Calculated properties

| Formula | Space group | System | Theory | Theoretical band gap [eV] |
|---|---|---|---|---|
| NiPd3Fe2 | C2/m | (100) slab, 7.9 Å thick | DFT-HSE06 | 0.00 |